| compound | space group | functional | remark | mixing enthalpy with respect to R3 Bi2FeAlO6 and R3 As2FeAlO6 [meV per atom] |
|---|---|---|---|---|
| BiAsFeAlO6 | R3, No. 146 | PBEsol0 | doubtful: it includes the strain energy of another functional's geometry | 31.62 |